{"compound": "triclinic C₁₆H₃₈Cl₂CuN₆O₈", "space_group": "P1̄", "method": "r²SCAN+rVV10", "occupation n_2p per C atom": 2.9, "barycentre of the filled part of the C 2p band referenced to the valence band edge Ev [eV]": -5.68, "occupation n_2p per O atom": 4.6, "barycentre of the filled part of the O 2p band referenced to the valence band edge Ev [eV]": -4.56, "occupation n_3p per Cl atom": 1.4, "barycentre of the filled part of the Cl 3p band referenced to the valence band edge Ev [eV]": -9.21}
{"compound": "orthorhombic HfPdAl₂", "space_group": "Cmcm", "method": "DFT (r2SCAN)", "σ_abs/V for a small spherical nanoparticle in water at λ = 400–700 nm [μm²/μm³]": 15, "σ_abs/V for a small spherical nanoparticle in water at λ = 700–1350 nm [μm²/μm³]": 4.4}
{"compound": "rhombohedral Ba₄Pd₃ThO₁₂", "space_group": "R3̄m", "method": "DFT (r2SCAN)", "energy above the ground-state hull [meV/atom]": 4, "cohesive energy per atom [eV atom⁻¹]": 5.19, "density ρ [g/cm^3]": 7.05, "ΔEf with SOC [eV atom⁻¹]": -2.170}
{"compound": "hexagonal Sc₄GeN₃", "space_group": "P6₃/mmc", "method": "DFT (r2SCAN)", "occupation n_2p per N atom": 4.2, "mean energy of the filled nitrogen 2p states measured from the Fermi level [eV]": -4.01}
{"compound": "monoclinic Sc₄GeAsS₂", "space_group": "P2/m", "method": "DFT (r2SCAN)", "calculated bandgap [eV]": 0.00}
{"compound": "tetragonal Rb₃NpF₈", "space_group": "I4/mmm", "method": "DFT (r2SCAN)", "μ_Np [μB]": 1.79}
{"compound": "Sc4Ge2C", "space_group": "I4/mmm", "method": "DFT (r2SCAN)", "Im ε_inter at ħω = 3 eV": 11, "Im ε_inter at ħω = 5 eV": 8.4}
{"compound": "tetragonal Zr₄CoGe", "space_group": "P4/mcc", "method": "DFT (r2SCAN)", "density ρ [g/cm^3]": 7.11}